Computed values

hydroxylated wurtzite ZnO(0001), with 5.6 bridging OH per nm², surface Zn atom (bonded to 3 O, and to N of the adsorbate; 1.2 Å below the adsorbate-free surface's top heavy atom; one of 2 alike) beside the adsorbed product of the step OH* + NH3 → NH2* + H2O, coverage 0.92 per nm² by r2SCAN ΔSCF on r2SCAN+rVV10 geometries (remark: the slab has an unscreened polarization field; the product may have lower forms) -> final-state term of ΔEB(Zn 2p3/2) relative to the substrate peak 0.03 eV
6-atom Sb cluster on TiN(111) capped by 1 ML F occupying the N sites of the following layer, most stable cluster geometry obtained, surface reaction not included by RPBE (remark: the same calculation in r2SCAN+rVV10 missed its lab check; rests on an intact structure that is metastable against reacting with the surface; an idealized termination) -> cluster binding energy per atom vs. separated adatoms on the surface (positive = bound) 2.05 eV, energy required to detach a single atom from the cluster onto the bare surface as an isolated adatom 2.46 eV
the gas-phase dissociation ScCp2(SiH3) → ScCp(SiH3) + Cp by ωB97M-V//ωB97X-D3(BJ) (remark: not checked against measurements) -> dissociation energy at 0 K 4.39 eV
vitreous HfAl2O5, reaction Al-O + H2 → Al-H + H-O of one molecule with one Al-O bond, for cleavage of one 1.66 Å bond selected for a low transition-state energy, where the attacked Al has 4 O neighbors and the departing O has 2 Al neighbors, with an Al–O–Al angle of 139° by r2SCAN on r2SCAN+rVV10 geometries (remark: the same calculation in r2SCAN+rVV10 missed its lab check on reaction energies; a learned potential made the glass; other bonds change too; the search is unsure in glasses with a metal; the attacked bond doesn't fully break) -> reaction energy relative to the gas-phase molecule and the pristine glass (negative = exothermic) 1.14 eV
reaction Al(N(CH3)2)3* → Al(N(CH3)2)2* + N(CH3)2* on Al-terminated θ-CuAl2(001) precovered with 8.2 Cl per nm², surface cell area 1.83 nm² by optB88-vdW//rev-vdW-DF2 (remark: the same calculation in rev-vdW-DF2 missed its lab check on clean surfaces' barriers; the surface itself rearranges; the layer rearranges into a higher form than its reference, and a lower one may exist; getting through the layer probably has a higher barrier; only an estimate, as no saddle converged; it binds differently on the clean surface) -> change in apparent activation energy relative to the clean surface, both measured from the gas phase 2.19 eV
shorted metal-ferroelectric-metal structure of Pca2_1 Hf0.5Zr0.5O2(001) with Ti-terminated TiN(111) as top and bottom electrodes, 8 cation planes thick, ordered alloy, rock-salt TiN strained to fit the film, abrupt single-domain model, polarization counted from cubic fluorite, with W in place of all the outermost cations and 1 O added for each outermost cation at its top interface, polarized toward the top interface by LDA on r2SCAN+rVV10 geometries (remark: not checked against measurements; sensitive to spin; the reference film became distorted at an interface) -> n-type Schottky barrier shift at the top interface with respect to the stoichiometric case 1.70 eV
S diffusion along the coincidence interface of Rh(111) with O-terminated α-quartz SiO2(0001), matched at 13:4 surface cells, rotated by 13.9°, SiO2 strained by -1.5% and -1.5% by RPBE (remark: the same calculation in r2SCAN missed its lab check; an idealized interface) -> sum of migration energy along [-101] and any defect formation energy 2.03 eV, sum of migration energy along [1-21] and any defect formation energy 2.03 eV, activation energy in the easiest direction minus the bulk value -0.05 eV, effective boundary activation energy with segregation, Qgb + E_seg, minus the bulk activation energy (lowest-Q direction) -2.11 eV
W monomer on Cu(111) with a quarter of the first-layer atoms replaced by Ni by RPBE (remark: the same calculation in r2SCAN+rVV10 missed its lab check on metal adatoms; the added element's arrangement is assumed) -> adatom binding energy relative to the free atom (negative = bound) -3.286 eV
MgO, substitutional Os impurity at the Mg site, net spin moment: 0 μB for charge 0, 1 μB for charge -1 by DD-r2SCAN -> generalized coordinate change ΔQ, charge states 0/-1 2.10 amu^½ Å, maximum atomic displacement between charge states 0 and -1 0.26 Å
the aqueous reaction HCl + Ge(OH)(OGeH3)3 → GeH3(OH) + GeCl(OH)(OGeH3)2, undissociated molecules at 1 mol/L in pure water, no explicit solvent by LC-ωPBE-D3(BJ)/SMD//B3LYP-D4 (remark: checked against only a few measurements) -> reaction Gibbs energy ΔrG at 25 °C -27.8 kJ/mol
O-site vacancy in 1:2 In:Zn amorphous oxide (cation atomic ratio), mean over samples by DD-PBE0 (remark: a learned potential made the glass; not checked against measurements; some of its traps are shallow in r2SCAN, and may ionise in a larger cell) -> depth of the thermodynamic transition level ε(+2/0) below the CBM, using the most stable site for each charge -0.13 eV
clean Ge(100)-p(2×2) with buckled dimers, N atom (in NH2; bonded to 2 H, and to Ge of the surface) of the adsorbed product of the step NH3 → NH2* + H* (NH3 dissociates at a bond to H), adsorbed at a surface density of 0.78 × 10¹⁴ per cm² by r2SCAN ΔSCF on r2SCAN+rVV10 geometries (remark: not checked against measurements; the product may have lower forms) -> N 1s core-level shift with respect to N bound to 3 H atoms in gaseous NH3 -2.96 eV, initial-state part of BE(N 1s) − BE(1s of N bonded to 3 H in NH3 gas) 0.61 eV, N 1s BE shift due to final-state effects, referenced to N with 3 bonded H neighbors in NH3 vapor -3.57 eV